First-principles data

compound & symmetry & system & method & remark & result \\
\hline
trigonal HgMgS3Zn & #156 & - & WC & - & hole effective mass (harmonic mean over directions) 0.341 m_e \\
rhombohedral Cl6Ge2LiNa & #146 & - & DD-RSH-CAM & - & theoretical min. direct gap 5.134 eV \\
rhombohedral BiInSe2 & #166 & - & SevenNet-0 (machine-learned potential) & - & G_H 11.66 GPa; VRH-averaged elastic modulus E 30.59 GPa; elastic stiffness c11 51.06 GPa; elastic stiffness c12 20.10 GPa; elastic stiffness c13 20.20 GPa; elastic stiffness c33 30.09 GPa \\
tetragonal CRhY & #131 & cell parameters taken from YCoC & PET-OMat-S (machine-learned potential) & - & bulk elastic modulus 205 GPa \\
Mg2CdPbSeTe3 & Pm & - & HSE06 & - & conduction-band effective mass 0.27 m_e \\
monoclinic Cd2MgPb3Sc6 & #12 & - & WC & doubtful: it includes the strain energy of another functional's geometry & E_form -0.37 eV per atom \\
cubic BaF6Sn & #225 & +1.6% equibiaxial strain in (111), other strain components zero & r2SCAN & - & total energy per atom referenced to zero strain 2.138 meV atom⁻¹; average in-plane normal stress (+ tensile, − compressive) 1.349 GPa \\
CaF2-type NiSi2 & - & +1.5% equibiaxial strain in (001), other strain components zero & GFN1-xTB (tight binding) & - & total energy per atom referenced to zero strain 3.891 meV atom⁻¹; average in-plane normal stress (+ tensile, − compressive) 2.643 GPa \\
monoclinic ClI5K2Na4 & #12 & [010], [001] shear strain component = +2.4% & HSE06 & - & hole effective mass (harmonic mean over directions) 0.987 m_e; total energy per atom referenced to zero strain 0.424 meV atom⁻¹; τ 0.160 GPa \\
Sc3InAl2N6 & Amm2 & on the lattice of Sc3InGa2N6 & r2SCAN-L & - & theoretical min. direct gap 1.042 eV \\
hexagonal CNNbY & #187 & - & PBEsol & - & D(E) averaged from about 0.2 eV below to about 0.2 eV above E_F 0.426 states/eV per atom \\
monoclinic Ga2In3N5 & #12 & cell parameters taken from In3Al2N5 & GW (G₀W₀@HSE06) & - & theoretical bandgap energy 1.92 eV \\
monoclinic CSi5 & #10 & -2.25% isotropic strain within the (001) plane & r2SCAN & - & cell volume per atom 15.9 Å³/atom \\
fergusonite NbO4Y & #15 & [100], [010] shear strain component = +3.38% & LDA & - & conduction-band effective mass 1.22 m_e \\
cubic Ag3HfNaTe4 & #215 & - & AK13 & - & hole effective mass (harmonic mean over directions) 0.744 m_e \\
cubic CGaIr3 & #221 & - & r2SCAN & - & D(E) averaged from about 0.2 eV below to about 0.2 eV above E_F 0.697 states/eV per atom; G_H 37.79 GPa; VRH-averaged elastic modulus E 108.4 GPa; elastic stiffness c11 371.5 GPa; elastic stiffness c12 229.7 GPa; elastic stiffness c44 24.10 GPa \\